With HSEsol, we obtain for a sheet of HfSn3Se8 a calculated band gap of 0.91 eV. Calculations on orthorhombic ordered Cd0.2Hg0.4Zn0.4Te in Imm2, orthorhombic with MACE-MPA-0 (machine-learned potential) yield a transverse speed of sound in a polycrystal of 1.567 km/s and an elastic Debye temperature of 161.4 K. Calculations on a neutral Ge interstitial in GeSi5N8 in Pm (28-atom cell, from the pure elements) with MACE-MPA-0 (machine-learned potential) yield a defect formation energy of 4.01 eV. Calculations on the (111) surface of vacancy-ordered double perovskite K2PtBr6 (11.5 Å film) with HSE06@PBE yield a calculated band gap of 2.33 eV.